Simulation summary

1. La3Al [Pm-3m]: GGA-PBE DOS within ~0.4 eV of E$_{F}$ 1.039 states/eV per atom
2. Hf$_{3}$CoNiSi$_{3}$ [Cmc2$_{1}$]: SevenNet-l3i5 (machine-learned potential) B$_{0}$ 179 GPa